Calculated properties

crystal & space group & system & method & remark & result \\
\hline
SrPd2Sb & Pnma & (100) surface, 11.6 Å film & DFT-PBEsol & - & density of states within about 0.2 eV of the Fermi level 0.564 states/eV per atom \\
Ca$_{8}$Y & I4/mmm, no. 139 & - & DFT-PBEsol & without LO-TO splitting & top optical phonon 155 cm-1 \\